Simulation summary

Crystal & Symmetry & Theory & Result \\
\hline
RbV$_5$S$_8$ & Cm & DFT-r2SCAN & average self-force constant of Rb 36 N/m; average self-force constant of V 158 N/m; average self-force constant of S 141 N/m \\
Zn2Sn2Sb3As & C2 & r2SCAN+rVV10 & average self-force constant of Zn 94 N/m; average self-force constant of Sn 145 N/m; average self-force constant of Sb 136 N/m; average self-force constant of As 144 N/m \\
CuCd$_2$InS$_4$ & I$\bar{4}$2m & DFT-r2SCAN & average self-force constant of Cu 52 N/m; average self-force constant of Cd 96 N/m; average self-force constant of In 151 N/m; average self-force constant of S 133 N/m \\
Sr$_2$CaBi$_2$ & P$\bar{3}$m1 & r2SCAN+rVV10 & average self-force constant of Sr 62 N/m; average self-force constant of Ca 37 N/m; average self-force constant of Bi 68 N/m \\
MnCr$_2$Se$_3$S & Cm & DFT-r2SCAN & average self-force constant of Mn 69 N/m; average self-force constant of Cr 166 N/m; average self-force constant of Se 120 N/m; average self-force constant of S 136 N/m \\
Sr$_{11}$In$_3$Ga$_4$ & Fm$\bar{3}$m & DFT-r2SCAN & average self-force constant of Sr 41 N/m; average self-force constant of In 38 N/m; average self-force constant of Ga 61 N/m \\
SrZr3O4F6 & Fm-3m & DFT-r2SCAN & average self-force constant of Sr 80 N/m; average self-force constant of Zr 389 N/m; average self-force constant of O 236 N/m; average self-force constant of F 115 N/m \\
TlCuPO$_4$ & C2/c & DFT-r2SCAN & average self-force constant of Tl 39 N/m; average self-force constant of Cu 236 N/m; average self-force constant of P 936 N/m; average self-force constant of O 324 N/m \\
wurtzite-derived beta-CuGaO$_2$ & - & DFT-r2SCAN & average self-force constant of Cu 75 N/m; average self-force constant of Ga 341 N/m; average self-force constant of O 225 N/m \\
Ni2TiO4 & Fd-3m & r2SCAN+U & average self-force constant of Ni 205 N/m; average self-force constant of Ti 493 N/m; average self-force constant of O 209 N/m \\
KInF$_4$ & Pnma & DFT-r2SCAN & average self-force constant of K 37 N/m; average self-force constant of In 362 N/m; average self-force constant of F 106 N/m \\
Zr(AsO4)F & C2/m & DFT-r2SCAN & average self-force constant of Zr 353 N/m; average self-force constant of As 806 N/m; average self-force constant of O 289 N/m; average self-force constant of F 129 N/m \\
KAlAs$_2$O$_7$ & P$\bar{1}$ & DFT-r2SCAN & average self-force constant of K 35 N/m; average self-force constant of Al 288 N/m; average self-force constant of As 814 N/m; average self-force constant of O 299 N/m \\
monoclinic celsian BaAl$_2$Si$_2$O$_8$ & - & DFT-r2SCAN & average self-force constant of Ba 80 N/m; average self-force constant of Al 482 N/m; average self-force constant of Si 773 N/m; average self-force constant of O 345 N/m \\
ordered Hf$_{0.5}$Ti$_{0.5}$N & I4$_1$/amd & DFT-r2SCAN & average self-force constant of Hf 279 N/m; average self-force constant of Ti 140 N/m; average self-force constant of N 221 N/m \\
ScTaSi₂O₈ & I4̄m2 & DFT-r2SCAN & average self-force constant of Sc 268 N/m; average self-force constant of Ta 485 N/m; average self-force constant of Si 739 N/m; average self-force constant of O 329 N/m \\
CsPdTe & C2/m & r2SCAN+rVV10 & average self-force constant of Cs 24 N/m; average self-force constant of Pd 116 N/m; average self-force constant of Te 97 N/m \\
BaSnSi₂O₆ & Cmcm & DFT-r2SCAN & average self-force constant of Ba 95 N/m; average self-force constant of Sn 173 N/m; average self-force constant of Si 746 N/m; average self-force constant of O 308 N/m \\
LiGaCl$_4$ & P2$_1$/c & DFT-r2SCAN & average self-force constant of Li 21 N/m; average self-force constant of Ga 242 N/m; average self-force constant of Cl 88 N/m \\
Heusler Ru$_2$VGa & - & DFT-r2SCAN & average self-force constant of Ru 238 N/m; average self-force constant of V 156 N/m; average self-force constant of Ga 182 N/m \\
C$_2$H$_6$ClCuSe & P2$_1$/c & r2SCAN+rVV10 & average self-force constant of Cu 66 N/m; average self-force constant of C 732 N/m; average self-force constant of H 224 N/m; average self-force constant of Se 289 N/m; average self-force constant of Cl 56 N/m \\
Cu$_2$Ga$_2$Te$_3$S & C2 & r2SCAN+rVV10 & average self-force constant of Cu 70 N/m; average self-force constant of Ga 135 N/m; average self-force constant of Te 139 N/m; average self-force constant of S 147 N/m \\
V$_2$(PO$_4$)$_3$ & P$\bar{1}$ & r2SCAN+U & average self-force constant of V 450 N/m; average self-force constant of P 922 N/m; average self-force constant of O 349 N/m \\
Mg$_2$Cd$_2$Te$_3$Se & C2 & r2SCAN+rVV10 & average self-force constant of Mg 85 N/m; average self-force constant of Cd 79 N/m; average self-force constant of Te 102 N/m; average self-force constant of Se 106 N/m \\